First-principles data

Sb4SSe3Te2 (P1), neutral Sb vacancy (site 3 of 4), 30-atom cell
functional: MS2
calculated maximum gap around the Fermi energy: 0.524 eV
calculated E_gap (HOMO-LUMO): 0.000 eV

PtSeTe (P3m1)
functional: GGA-PBEsol
volume per atom: 21.8 Å³ per atom

MoSiC2 (R3m), (11-20)-oriented surface, 9.3 Å thin film
functional: GGA-PBEsol
remark: doubtful: it includes the strain energy of another functional's geometry
E_surf: 2.17 J/m2

Si4C (I-4m2)
functional: Tersoff (force field)
remark: doubtful: it relaxed to a cell whose proportions differ from the given one's by over 8%
volume per atom: 15.3 Å³ per atom

Hf5CN4 (R-3m), neutral vacancy on the N sublattice (site 2 of 2), supercell of 30 atoms
functional: GGA-PBE
average nearest-neighbor outward relaxation at the defect site: 0.052 Å
maximum displacement of a host atom from its unrelaxed position: 0.074 Å

ilmenite-type LiNbO3 (R-3), neutral Cu interstitial, 40-atom cell
functional: revPBE
total magnetic moment per cell: 0.981 μ_B
largest single-site spin moment (m_max): 0.193 μ_B

Zn4RbAs3 (P4/mmm), Sr incorporated on the Rb sublattice, 1-in-4 replacement
functional: SevenNet-l3i5 (machine-learned potential)
substitution energy: -0.87 eV

InBi2SbTe6, neutral vacancy on the Te sublattice (next to 4 Bi, 1 In and 1 Sb) in a sheet, pure-element reservoirs, 20-atom supercell
functional: GGA-PBE
remark: doubtful
formation energy: 1.48 eV